DFT results

| formula | space group | case | method | remark | result | experimental value |
|---|---|---|---|---|---|---|
| CuPN2 | I-42d | - | r2SCAN | - | crystal density 5.32 g/cm³; formation energy with respect to competing phases 16 meV atom⁻¹; cohesive energy 4.48 eV per atom | - |
| Ti2Ru3Ge | P-3m1 | - | r2SCAN | - | magnetic moment 0.00 μB/atom | - |
| ordered BeSnAs0.5P1.5 | C2 | - | AMSET without the carriers' screening of phonons (r²SCAN's bands fitted to HSE06's, with spin-orbit coupling) | - | relative contribution of polar optical phonons to hole scattering in the pure crystal at 300 K 95 %; AMSET peak σS² along the most favorable axis divided by σS² along the least favorable axis at equal p-type doping and 300 K 1.8; p-type PF_max (AMSET, best axis, 300 K) 17.3 μW/(cm K²); hole conductivity σ_p from AMSET (10¹⁹ holes/cm³, 300 K) 222 S/cm; μ_h (p = 10¹⁹ cm⁻³, 300 K, AMSET) 139 cm2/V·s | - |
| Ba2NbO4 | I4/mmm | - | r2SCAN | - | plasma energy (minimum over polarisation directions) 0.47 eV; E_p,mid/E_p,max of the three principal plasma energies 1; solar absorptance of a flat surface 70 %; visible light transmittance of a film 10 nm thick 96 %; plasmonic figure of merit −ε′/ε″ at 633 nm 0.00; reflectance R at λ = 633 nm 5 % | - |
| ordered Mg0.5Cd2.5As2 | I41/a | temperature: 300 | Boltzmann equation in r²SCAN+rVV10 | - | average lattice thermal conductivity at 300 K from the Boltzmann transport equation with r2SCAN 0.49 W m⁻¹ K⁻¹; lattice thermal conductivity along the least conductive direction at 300 K (BTE, r2SCAN) 0.45 W m⁻¹ K⁻¹; ratio of maximum to minimum directional lattice thermal conductivity at 300 K from the Boltzmann transport equation with the r2SCAN functional 1.15; mean fractional phonon linewidth ⟨Γ/ω⟩ at T = 300 K from vdW-corrected r²SCAN 5.3 %; coherence fraction κ_C/(κ_P + κ_C) at 300 K in vdW-corrected r2SCAN 51 % | - |
| Fe3CoSi4 | P3 | - | PBEsol, harmonic | - | minimum PBEsol ω_opt at Γ (< 0 if imaginary) 164 cm⁻¹; PBEsol maximum zone-center phonon frequency without the nonanalytic term 479 cm⁻¹; PBEsol frequency of the softest cell-doubling mode (negative values denote imaginary modes) 94 cm⁻¹; GGA-PBEsol frequency of the leading phonon instability (negative, 0 if absent) 0 cm⁻¹; maximum phonon frequency (PBEsol) 482 cm⁻¹; PBEsol mean phonon frequency ⟨ω⟩ 300 cm⁻¹ | - |
| AlGeO3 | C2/m | - | HSE06 | - | calculated smallest valence-to-conduction band separation at the same k-point 6.22 eV; calculated fundamental gap including spin–orbit effects 5.92 eV; crystal density 4.64 g/cm³; formation energy with respect to competing phases 15 meV atom⁻¹ | - |
| AlRhSe3 | R3m | - | r²SCAN+rVV10 | - | elastic shear modulus 26 GPa; modulus of elasticity 67 GPa | - |
| PrCr2Si2C | P4/mmm | (113) surface | r2SCAN | - | γ_surf 1.58 J/m^2 | - |
| Cd4N2Se | I-4 | - | HSE06 | - | calculated bandgap energy 0.68 eV | - |
| D4 silver antimony ditelluride | - | - | r2SCAN | - | magnetic moment 0.00 μB/atom | - |
| NaCuO2 (sodium cuprate(III)) | Pmmn | - | r²SCAN+U | - | incompressibility 80 GPa | - |
| Os4Ga2Al2Ge3 | P-4c2 | - | r2SCAN | - | E_form -0.23 eV per atom | - |
| pyrochlore dysprosium dititanate | - | - | HSE06 | 4f levels left out | calculated bandgap energy 4.50 eV | - |
| Ca2PbZr3O9 | Pnma | - | r2SCAN | with spin-orbit coupling | formation energy with respect to competing phases 31 meV atom⁻¹ | - |
| NaGaSi7P2 | P21/m | temperature: 300 | Boltzmann equation in PET-MAD, on a structure that the potential relaxed and DFT didn't | - | mean LTC at 300 K (phonon Boltzmann equation, machine-learned force field) 8.04 W m⁻¹ K⁻¹; κ_ph at 300 K along the most thermally conductive direction, from the BTE using a machine learning potential (MLP) 12.56 W m⁻¹ K⁻¹; smallest eigenvalue of κ_lat (ML potential, phonon BTE, T = 300 K) 2.26 W m⁻¹ K⁻¹; κ_L,max/κ_L,min at 300 K (MLIP, BTE) 5.55; direction-averaged LTC in the isotopically pure limit at 300 K (MLP-based phonon BTE) 8.23 W m⁻¹ K⁻¹; MLIP-BTE average phonon linewidth normalized by frequency at 300 K 0.85 % | - |
| LiCuTiO3 | R3c | - | r2SCAN | - | electronic part of the relative permittivity at the r²SCAN level 6.90 | - |
| Mg2Cr2VO2(PO4)3 | P1 | - | r²SCAN+U | the magnetic order is undecided | maximum local moment m_max 2.30 μ_B; J_s 0.00 T; lowest energy among non-FM spin configurations, referenced to FM -22 meV per magnetic atom | - |
| Dy2MgTiO6 | R3m | - | r2SCAN | - | V/N 13.0 Å³/atom | - |
| inverse spinel nickel(II) aluminate | Imma | - | r²SCAN+U+rVV10 | - | E_form -2.77 eV per atom | NiAl2O4 (Fd-3m): formation enthalpy = -1915.9 kJ/mol (298 K) |
| Ca6Sn2NCl (111) | Fm-3m | - | r2SCAN | - | ionisation energy 3.51 eV | - |
| SnNb3O8 | Pmmm | - | r2SCAN | - | rms Fermi velocity 4.40 10⁵ m/s | - |
| Mg2SeS | P4/mmm | - | evGW0 | - | calculated bandgap energy 4.14 eV | - |
| Cs4ZnSnBi2Te2 | C2/m | - | HSE06 | - | calculated bandgap energy 1.14 eV | - |
| GaAs (gallium monoarsenide) | - | - | r²SCAN+rVV10 | - | elastic shear modulus 48 GPa; modulus of elasticity 118 GPa | shear modulus = 48.8 GPa (zincblende, isotropic polycrystal average), Young's modulus = 118 GPa |
| Li2CuVS4 | P-42m | temperature: 300 | Boltzmann equation in the hybrid HSE06 | - | orientationally averaged κ_ph at T = 300 K from the BTE with HSE06 force constants 5.46 W m⁻¹ K⁻¹; lowest principal lattice thermal conductivity κ_lat at T = 300 K with the HSE06 hybrid functional 3.14 W m⁻¹ K⁻¹; lattice thermal conductivity anisotropy κ_max/κ_min at 300 K (HSE06) 3.2; mean phonon Γ/ω (HSE06, 300 K) 2.9 %; fractional contribution of the wave-like channel to κ_ph at T = 300 K (BTE, HSE06 force constants) 1.76 % | - |
| YPtSbO6 | P312 | - | PBEsol | - | magnetic moment 0.00 μB/atom | - |
| La2BiSbO4Se2 | Amm2 | - | r2SCAN | - | magnetic moment 0.00 μB/atom | - |
| Tl2MgNiGaAl9F36 | P-1 | - | r2SCAN | - | E_form -3.55 eV per atom | - |
| Ga4Bi3As (101) | I-42m | - | r2SCAN | - | γ_surf 0.52 J/m^2 | - |
| wurtzite zinc monoselenide | - | wavelength: 248 | HSE06 | - | 248 nm refractive index calculated with the HSE06 hybrid functional 3.42; Δn at 248 nm (HSE06 bands) 0.277 | - |
| CuMg3O4 | I4/mmm | temperature: 300 | Boltzmann equation in PET-MAD, on a structure that the potential relaxed and DFT didn't | - | mean LTC at 300 K (phonon Boltzmann equation, machine-learned force field) 18.67 W m⁻¹ K⁻¹; κ_ph at 300 K along the most thermally conductive direction, from the BTE using a machine learning potential (MLP) 20.09 W m⁻¹ K⁻¹; smallest eigenvalue of κ_lat (ML potential, phonon BTE, T = 300 K) 15.83 W m⁻¹ K⁻¹; κ_L,max/κ_L,min at 300 K (MLIP, BTE) 1.27; direction-averaged LTC in the isotopically pure limit at 300 K (MLP-based phonon BTE) 19.10 W m⁻¹ K⁻¹; MLIP-BTE average phonon linewidth normalized by frequency at 300 K 2.20 % | - |